Computed values

At the r2SCAN level, La₂MoO₆ (P2₁/c) shows a 44 component of the elastic stiffness tensor in Voigt notation of 53.4 GPa, a 55 component of the elastic stiffness tensor in Voigt notation of 33.9 GPa, a 66 component of the elastic stiffness tensor in Voigt notation of 44.9 GPa, a 15 component of the elastic stiffness tensor in Voigt notation of -4.0 GPa, a 25 component of the elastic stiffness tensor in Voigt notation of -3.9 GPa and a 35 component of the elastic stiffness tensor in Voigt notation of 3.9 GPa.